Task: estimate the r2SCAN+rVV10 result for Y4Sb2PTe in P2/m.
Answer: resistivity times mean free path along worst axis 30.2 ×10⁻¹⁶ Ω m²

Task: estimate the r²SCAN result for CaGaGe in C2/m, No. 12.
Answer: field gradient Vzz (Ca) 0.53 ×10²¹ V/m², field gradient's asymmetry (Ca) 0.73, quadrupole coupling size (Ca) 0.527 MHz, highest NQR line (Ca) 0.106 MHz, field gradient Vzz (Ga) -3.85 ×10²¹ V/m² and field gradient's asymmetry (Ga) 0.71

Task: estimate the HSE06 result for K₂LiZnBr₅ in Cmc2₁, No. 36.
Answer: calculated band gap 4.2 eV

Q: What does r2SCAN+U give for FeRh₂O₆ in P3̄1m, No. 162?
A: The shear modulus is 76.8 GPa, the Young's modulus is 203 GPa, the Poisson ratio is 0.32, the density is 6.36 g/cm³, the hydrostatic bulk modulus is 185 GPa and the universal anisotropy index is 0.67.